DFT results

| formula | system | theory | remark | (-1/-2) charge transition level above the VBM of 4H-SiC [eV] |
|---|---|---|---|---|
| interstitial O near SiO2 on the (0001) and (000-1) faces of 4H-SiC | depth 7.2 Å into 4H-SiC measured from interface 1, the (0001) Si face of 4H-SiC facing SiO2, 1 C and 2 Si bonding partners at charge +2, 4 Si at charge -2 | r²SCAN | one site in one model; a metastable level in HSE06; the same calculation in HSE06 missed its lab check | 0.62 |